Computed values

r²SCAN predicts that a (110)-oriented Au$_2$Ta$_9$ surface [I4/mmm] has a work function of 4.70 eV.

r²SCAN predicts that the (120) surface of Nb5Sb4 [I4/m] has a work function of 4.64 eV.

r²SCAN gives a (210)-oriented BePt surface [P2$_1$3] a work function of 4.79 eV.

r²SCAN predicts that the (2-1-13) surface of Na8Ta9N18 [P-31m] has a work function of 4.35 eV.

PBEsol gives a (010)-oriented GaCu$_2$Ba$_2$ surface [Immm] a work function of 2.32 eV.

r²SCAN gives a (10$\bar{1}$1)-oriented Re$_2$Zr surface [R$\bar{3}$m] a work function of 3.56 eV.

r²SCAN gives the (01-13) surface of Hf2N [P-3m1] a work function of 3.59 eV.

r²SCAN predicts that a (110)-oriented tetragonal silver(II) oxide surface has a work function of 5.85 eV.

r²SCAN gives a (100)-oriented Al$_2$Ir$_3$Ru$_2$ZrHf$_2$LiSi surface [Imm2] a work function of 3.42 eV.

r²SCAN gives a (10$\bar{1}$1)-oriented Pd$_6$Y$_2$B surface [R$\bar{3}$m] a work function of 4.41 eV.

r²SCAN predicts that the (301) surface of Pd4Pt4Bi [I4/mmm] has a work function of 5.13 eV.

r²SCAN gives a (100)-oriented Al$_2$Fe$_2$Ge surface [C2/m] a work function of 4.58 eV.